Computed values

Calculations on the reactant complex of the gas-phase protolysis AlH(CH3)2 + (CH3)2NNH2 → Al(CH3N(CH3)NH)(CH3)2 + H2 (singlet) with ωB97X-D3(BJ) yield a hydrogen–hydrogen distance for the bond formed by the reaction of 2.19 Å and a MBO(H–H) for the bond made in the reaction of 0.03.
Calculations on the transition state for the gas-phase protolysis reaction SiH(CH3)3 + CH3SH → Si(CH3)3(SCH3) + H2 (singlet reaction channel) with ωB97X-D3(BJ) yield a length of the forming H–H bond of 0.94 Å and a Mayer bond order of the forming H-H bond of 0.45.